Simulation summary

compound & space group & functional & calculated bandgap energy [eV] \\
\hline
KSrFeCmO6 & F-43m & DFT-HSE06 & 0.10 \\
LiHgBi & F-43m & DFT-HSE06 & 0.00 \\
C30H20Cu4N2O16 & P-1 & DFT-HSE06 & 3.42 \\
La3AsO7 & Cmcm & DFT-HSE06 & 4.09 \\
PaON & Pnma & DFT-HSE06 & 3.18 \\
zirconium iridium bismuth arsenide (Zr2Ir2BiAs) & Pm & DFT-r2SCAN & 0.48 \\
sodium nickel aluminum fluoride (NaNiAlF6) & P4_2nm & DFT-HSE06 & 6.54 \\
Ba2AgAuSb2 & P-6m2 & DFT-HSE06 & 0.00 \\
NiCoMnF6 & P42nm & DFT-HSE06 & 4.86 \\
C8H18N3S3V & P2_1 & DFT-HSE06 & 3.17 \\
C8H12MnN10O2 & Cc & DFT-HSE06 & 4.46 \\
sodium strontium protactinium selenide (Na2Sr3PaSe6) & C2/m & r2SCAN+rVV10 & 0.97 \\
BaMn2O(PO4)2 & C2 & DFT-HSE06 & 3.33 \\
rubidium silver lutetium iodide (Rb2AgLuI6) & Fm-3m & DFT-HSE06 & 3.25 \\
potassium sulfide (KS3) & P2_1/c & DFT-HSE06 & 2.56 \\
iron nickel boride (Fe3Ni3B2) & P2_1 & DFT-r2SCAN & 0.00 \\
barium gallium antimonide (Ba4GaSb4) & P4_2/nmc & r2SCAN+rVV10 & 0.00 \\
cesium rubidium iridium oxide (Cs3Rb2IrO6) & C2/m & DFT-HSE06 & 0.98 \\
Ni-Pt-Cu compound Ni7Pt2Cu & P-1 & DFT-r2SCAN & 0.00 \\
Na3Tl(TeO3)2 & P-3 & DFT-HSE06 & 3.67 \\
Ba3Fe2Ta6O21 & C2/c & DFT-HSE06 & 3.72 \\
Sr2MnAsO6 & I4/m & DFT-HSE06 & 1.79 \\
PaNp2O6 & Immm & r2SCAN+U & 0.00 \\
CaFeSbO5 & C2/c & DFT-HSE06 & 4.02 \\
Cu-Ag-Au-In compound CuAgAuIn & F-43m & DFT-r2SCAN & 0.00 \\
BaSr2SiO & P4/mmm & DFT-HSE06 & 0.00 \\
silver manganese tin selenide (AgMn2SnSe4) & I-42m & DFT-HSE06 & 0.00 \\
bromapatite (Ca5(PO4)3Br) & - & DFT-r2SCAN & 5.57 \\
hafnium tin nitride (Hf5Sn3N) & P6_3/mcm & DFT-r2SCAN & 0.00 \\
Ti-Ir-Bi compound TiIrBi & F-43m & DFT-HSE06 & 1.31 \\
Cs2PaI4Cl2 & C2/m & DFT-HSE06 & 3.23 \\
Hf-Ti-Ru compound HfTiRu & Amm2 & DFT-r2SCAN & 0.00 \\